At the PET-MAD-S 1.6 (machine-learned potential) level, CuAsS2 in Pnma shows a bulk elastic modulus of 34 GPa. According to PBEsol, monoclinic RbTlTeSe₄ in #8 has a bulk elastic modulus of 23 GPa. According to PBE0+SOC, rhombohedral RbBaF₃ in #161 has a bulk elastic modulus of 31 GPa. At the PET-OMat-S (machine-learned potential) level, tetragonal Sc₂CoAg in #123 (remark: doubtful: it relaxed to a cell whose proportions differ from the given one's by over 8%) shows a bulk elastic modulus of 83 GPa.